Computed values

With r²SCAN, we obtain for an O atom (bonded to 3 In and 1 Zn; 3.27 Å from the defect) at an O vacancy holding two H (charge +2; as one H on metal and a hydroxyl; the missing O was bonded to 1 In, 1 Ga and 1 Zn; nearest metals Zn at 1.9 Å, In at 2.1 Å, Ga at 2.7 Å, Zn at 3.4 Å and Zn at 3.4 Å) in low-density amorphous InGaZnO₄ (5.53 g/cm³) (remark: not checked against measurements; a learned potential made the glass; without the cell's charged background, about 0.2 eV higher per unit of positive charge; with the core hole its sign may differ) an O 1s binding energy shift in the initial-state approximation, relative to the O mean in the pristine film of -0.10 eV and an O 1s BE shift (initial state only, same atom, defective minus pristine) of 0.17 eV.